DFT results

With vdW-DF-C09, we obtain for NiCdO4 (Amm2) (at 10 GPa) a magnetization M of 0.02 μB per atom.
With GGA-PBE, we obtain for CaHoPd2 (Fm-3m) (+3% biaxial strain in (001), no Poisson relaxation) (remark: not the ground state) a magnetization M of 0.90 μB per atom.
With LDA+U, we obtain for BiFeO3 (R3m) a magnetization M of 1.00 μB per atom. Experiment gives BiFeO3 (perovskite) a saturation moment per atom of 0.01 μB (in a saturating field, 5 K, weak ferromagnetism of canted antiferromagnet, epitaxial film, SQUID magnetometry).
Calculations on MgEuNi (P213) with PBE+U yield a magnetization M of 2.38 μB per atom.
Calculations on CoAl (Pm-3m) (in the IrAl lattice) with r²SCAN yield a magnetization M of 0.23 μB per atom.
Calculations on BaCaMn2Bi4 (P4mm) ((100) in-plane biaxial strain of +2%) with GGA-PBE (remark: not the ground state) yield a magnetization M of 1.00 μB per atom.
With SCAN, we obtain for VPtSi (F-43m) (on the lattice of VRuSi) a magnetization M of 0.33 μB per atom.
With PW91, we obtain for Ru3Ir2Co (P-3m1) (uniaxially strained by +1.5% along [0001], zero transverse strain) a magnetization M of 0.24 μB per atom.